With r²SCAN, we obtain for interstitial O near the interface of amorphous Al2O3 on bixbyite In2O3(001) (7.5 Å into the bixbyite In2O3 from interface 1, bonded to 1 In + 2 O at charge +2, bonded to 4 In at charge -2) (remark: one site in one model; shallow levels aren't counted; the defect moves or rebonds away from this site; its depth differs with its charge) a most stable charge state for E$_{F}$ at the bixbyite In$_{2}$O$_{3}$ VBM of 0.00 e and a thermodynamically stable charge state q at E$_{F}$ = E$_{c}$ of bixbyite In$_{2}$O$_{3}$ of -2 e.